Computed values

Task: estimate the PBE result for MnFe₅Ni₆ (No. 123) (biaxially strained by -2% in the (001) plane).
Answer: D(E) averaged from about 0.4 eV below to about 0.4 eV above E_F 0.868 states/eV per atom, near-E_F spin polarization -6.57 % and highest spin moment of any atom 2.560 Bohr magnetons

Task: estimate the rev-vdW-DF2 result for ordered Hf₀.₂₅Zr₀.₅Ti₀.₂₅O₂ (No. 21) (+1.5% shear, axes [010] and [100]).
Answer: strain energy 0.203 meV/atom and shearing stress 0.321 GPa

Task: estimate the r2SCAN+D4 result for ordered Cd₀.₅Zn₀.₅BrI (No. 25).
Answer: V/N 35 Å³/atom

Task: estimate the r2SCAN result for CdI2-type PdTe₂.
Answer: D(E) averaged from about 0.2 eV below to about 0.2 eV above E_F 0.462 states/eV per atom

Measurements on unstrained GaP (F-43m) find a longitudinal speed of sound of 6.32 km/s (298 K) and a transverse speed of sound of 3.75 km/s. Measurements on unstrained GaP (zincblende, F-43m) find a Poisson's ratio of 0.307 and a Debye temperature of 456 K.
Q: What does GFN1-xTB (tight binding) give for GaP (No. 186) (lattice parameters set to InP values)?
A: The elastic stiffness c44 is 25.82 GPa, the Poisson's ratio (Hill) is 0.133, the v_L (polycrystal) is 4.637 km/s, the polycrystalline transverse sound velocity is 3.017 km/s and the Debye temperature from elastic wave velocities is 329.5 K.

Q: What does r2SCAN+D3(BJ) give for Hf₂ZrS₆ (No. 164) (remark: without LO-TO splitting)?
A: The ω_max(Γ) is 355 cm⁻¹.

Task: estimate the PET-OMat-S (machine-learned potential) result for PtNi₃ (No. 12).
Answer: V/N 12 Å³/atom

Q: What does PBEsol give for Ta2Nb4C3 (P-3m1) (+1.5% uniaxial strain along [1-100]) (remark: doubtful)?
A: The D(E) averaged from about 0.2 eV below to about 0.2 eV above E_F is 0.360 states/eV per atom.

Q: What does r2SCAN give for V₃BiSb (No. 166) (biaxially strained by +1% in the (0001) plane, cell otherwise fixed)?
A: The D(E) averaged from about 0.2 eV below to about 0.2 eV above E_F is 0.978 states/eV per atom, the strain energy is 2.775 meV/atom and the avg. in-plane stress (+ = tension) is 2.453 GPa.

Task: estimate the LDA result for ordered In₀.₅Al₀.₅P₀.₂₅As₀.₇₅ (No. 160).
Answer: effective mass of electrons 0.06 m_e

Task: estimate the MACE-MPA-0 (machine-learned potential) result for TiNbO₄ (No. 51).
Answer: formation energy -2.9 eV per atom

Q: What does PBE give for VWSi₄ (No. 65) (+1% axial strain in the [100] direction)?
A: The D(E) averaged from about 0.2 eV below to about 0.2 eV above E_F is 0.327 states/eV per atom.

Q: What does MACE-MPA-0 (machine-learned potential) give for PdRuCo₈ (No. 10) (biaxially strained by -3% in the (010) plane)?
A: The strain energy is 26.63 meV/atom and the avg. in-plane stress (+ = tension) is -12.51 GPa.

Q: What does PBEsol give for RbH₈InN₄ (No. 85) (biaxially strained by -0.75% in the (001) plane) (remark: doubtful)?
A: The hole effective mass (harmonic mean over directions) is 3.056 m_e.

Task: estimate the r2SCAN result for Mg₂FeV₂O₈ (No. 64).
Answer: highest spin moment of any atom 3.620 Bohr magnetons

When unstrained HfO2 (phase not stated) is measured, the band gap is 5.78 eV.
Q: What does PBE0@PBE give for HfO₂ (No. 137) (biaxially strained by +3% in the (001) plane, cell otherwise fixed)?
A: The calculated band-gap energy is 6.8 eV.

Q: What does LDA give for InGaAlP3 (Imm2) (+1.5% biaxial strain in the (001) plane)?
A: The effective mass of electrons is 0.11 m_e.

Task: estimate the LAK result for Hf5ZrN6 (C2/m).
Answer: D(E) averaged from about 0.4 eV below to about 0.4 eV above E_F 0.286 states/eV per atom

Task: estimate the PBE result for Ge7Sn (P3m1) (-1.5% biaxial strain in the (0001) plane).
Answer: strain perpendicular to the (0001) plane 0.564 %

Task: estimate the PBEsol result for ordered In₀.₅Ga₀.₅P (No. 156) (biaxially strained by -2.4% in the (0001) plane).
Answer: lowest Γ-point phonon frequency excluding acoustic modes (imaginary reported as negative) 60.46 cm⁻¹

Task: estimate the PET-MAD-S 1.6 (machine-learned potential) result for cubic Ag₂O (No. 224).
Answer: lowest Γ-point phonon frequency excluding acoustic modes (imaginary reported as negative) 41.95 cm⁻¹

Q: What does RPBE give for Cs3LuBr6 (Fm-3m) (at 1.5 GPa) (remark: doubtful)?
A: The hole effective mass (harmonic mean over directions) is 2.422 m_e.

Q: What does PBE give for BaPt₂Te₃ (No. 92)?
A: The formation energy is -0.8 eV per atom.

Task: estimate the HSE06@PBE result for GeSiN₂O (No. 4) (biaxially strained by +2.4% in the (001) plane, cell otherwise fixed).
Answer: calculated lowest direct bandgap 4.910 eV